Calculated properties

strontium ruthenium tin oxide (Sr2RuSnO6) (P4/mcc, no. 124) was studied in PBEsol, where its volume per atom equals 12.6 Å^3/atom.

magnesium gallium phosphide (Mg3GaP) (Pm-3m, no. 221) was studied in RPBE+SOC, where its calculated VBM–CBM gap equals 0.00 eV.

Within PBE+D2, sodium lithium niobium oxide (NaLiNb2O6) (R3, no. 146) (remark: doubtful: it includes the strain energy of another functional's geometry) is found to have a heat of formation of -2.64 eV/atom.

Within revPBE+D3(BJ), wurtzite AlP (-1% (0001) biaxial strain) is found to have a volume per atom of 19.6 Å^3/atom.

Within PET-MAD-S 1.6 (machine-learned potential), WC-type NbN (P-6m2) (+1% biaxial strain in the (0001) plane, other dimensions held) is found to have an elastic strain energy of 4.233 meV/atom and a mean in-plane normal stress in the tension-positive convention of 6.172 GPa.

cadmium manganese selenide (CdMnSe2) (Pm, no. 6) was studied in rSCAN (remark: doubtful: it includes the strain energy of another functional's geometry), where its heat of formation equals -0.83 eV/atom.

Within r²SCAN, Na2PO8I (P3, no. 143) (remark: doubtful: it includes the strain energy of another functional's geometry) is found to have a heat of formation of -1.10 eV/atom.

Hf2CN (Pm, no. 6) was studied in optB88-vdW, where its density of states within about 0.4 eV of the Fermi energy equals 0.218 states/eV per atom.